PBEsol ΔSCF on r2SCAN+rVV10 geometries predicts that an O atom (bonded to H and O, and to Ir of the surface) of intact adsorbed H2O2 on adsorbate-free Ir(111) (adsorption density 0.98 nm⁻²) (remark: at best metastable, as a reacted form is lower) has an O 1s BE (vs. E<sub>F</sub>, one-point calibration to experiment) of 533.13 eV. r2SCAN+rVV10 gives BCl<sub>3</sub> on amorphous Si<sub>3</sub>N<sub>4</sub> bearing NH<sub>2</sub> and NH at 4.3 and 4.3 per nm², respectively (molecular adsorption, coverage 0.86 nm⁻²) (remark: one small patch, and a learned potential made the glass; the surface is metastable, as it has a lower form) a Q<sub>Bader</sub>(adsorbate), net of -0.08 e and a vacuum energy level shift on adsorption of 1.48 eV. DD-PBE0 predicts that Cl on O's site in amorphous InGaZnO4 of low density (5.24 g/cm³) (at an O site originally bonded to Ga at 1.86 Å, Ga at 1.90 Å, Zn at 2.03 Å, Zn at 2.27 Å) (remark: a learned potential made the glass; not checked against measurements; one site in one model; the ion has left its site, so it's more like an interstitial near a neutral vacancy; a lower form of another sort isn't counted) has a transition level ε(-/+) measured down from the CBM of 0.27 eV. RPA+rSE@PBEsol//r2SCAN+rVV10 predicts that dimethylaluminum chloride, Me2AlCl, on Si(111) with a single Cl atop each top-layer Si (molecular adsorption, coverage 0.87 nm⁻²) (remark: not checked against measurements; counts from the monomer, though the vapour can be largely dimers) has an adsorbate binding energy E<sub>b</sub> (more negative = stronger binding) of -0.37 eV. harmonic transition-state theory on optB88-vdW//rev-vdW-DF2 gives the surface step NH<sub>3</sub>* + Cl* ⟶ NH<sub>2</sub>* + HCl* on Al<sub>3</sub>Ti(110) terminated by Al (remark: the same calculation in rev-vdW-DF2 missed its lab check on barriers; a lower minimum lies just before the saddle) a log10(k<sub>f</sub>/s⁻¹) at 200 °C, per site at unit coverages of -1.3, a log10(k<sub>f</sub>/s⁻¹) at 300 °C, per site at unit coverages of 1.0 and a log10(k<sub>f</sub>/s⁻¹) at 400 °C, per site at unit coverages of 2.6. harmonic transition-state theory on r2SCAN+rVV10//rev-vdW-DF2 gives the elementary step TiF<sub>4</sub>* + SiH<sub>3</sub>* → TiF<sub>3</sub>* + SiH<sub>3</sub>F* on Si-terminated C54-TiSi<sub>2</sub>(111) (remark: the same calculation in rev-vdW-DF2 missed its lab check on barriers; only an estimate, as no saddle converged) a log10(k<sub>f</sub>/s⁻¹) at 200 °C, per site at unit coverages of 7.2, a log10(k<sub>f</sub>/s⁻¹) at 300 °C, per site at unit coverages of 8.0, a log10(k<sub>f</sub>/s⁻¹) at 400 °C, per site at unit coverages of 8.7 and a log10 of the reverse rate constant in s⁻¹ at 300 °C, per site at unit coverages of 5.9. transition-state theory on HSE06-D3(BJ)//r2SCAN+rVV10 gives the reaction Mo(CO)6 → Mo(CO)5* + CO at a full inhibitor layer of aniline (bound by aniline + OH* → C6H6N* + H2O; 4.5 per nm²) on amorphous Al<sub>2</sub>O<sub>3</sub> with 7.2 OH/nm² (1.11 nm² slab cell, gas phase at 10 Pa) (remark: not checked against measurements; from a constrained structure, not a true saddle; one patch of a glass that a learned potential made; the slab has a lower form; with estimated vibrations) a log10 of the forward rate constant from the adsorbed state (s⁻¹) at 250 °C of -64.3. r2SCAN-D4//ωB97X-D3(BJ) gives the silyl-transfer reaction TaF<sub>5</sub> + Si<sub>2</sub>H<sub>6</sub> → Ta(SiH<sub>3</sub>)F<sub>4</sub> + SiH<sub>3</sub>F in the gas phase (remark: not checked against measurements) an activation enthalpy ΔH‡ at 298 K for the singlet pathway from isolated reactants of 95.4 kJ/mol. r2SCAN + a Boltzmann-Landauer line model predicts that a polycrystalline bcc Mo interconnect line with a 1 nm nonconducting liner (AR = 2 (depth/width), T = 295 K, fully diffuse walls (p = 0), grain size equal to line width) (remark: not checked against measurements; some of the line model's inputs missed their lab checks; the comparison may favor copper; the grain boundaries' resistance may not be converged) has a resistance normalised to a Cu line with a 1 nm liner, 10 nm wide trench of 2.33, a resistance normalised to a Cu line with a 1 nm liner, 20 nm wide trench of 2.45 and a resistance normalised to a Cu line with a 1 nm liner, 50 nm wide trench of 2.71. r2SCAN + T-matrix and Boltzmann transport predicts that a Sc atom occupying a Ga lattice site (ScGa) in β-gallia (C2/m, No. 12) (Ga(oct) site, charge state 0, [defect] = 1 × 10²⁰ cm⁻³) (remark: this method missed its lab check; the longest shear waves are probably too slow) has a mean phonon scattering rate at 1 THz due solely to defect-induced IFC changes of 0.046 ns⁻¹. DD-r2SCAN gives F on C's site in C (Fd-3m) (net spin 0 μB at charge +1 and 1 μB at charge 0) a transition level ε(0/+) measured from the VBM of 1.17 eV and a transition level ε(0/+) measured down from the CBM of 4.42 eV. PBEsol on HSE06 geometries predicts that the model's only N atom bonded to two Ga, one Al and one H in the Al0.25Ga0.75N in a stack of Al2O3 on Al0.25Ga0.75N(0001) (remark: atoms' shifts narrowly missed their lab check; one small model of the interface; the glass has partly ordered) has an initial-state N 1s binding-energy shift (relative to the mean line inside the Al0.25Ga0.75N) of 0.22 eV.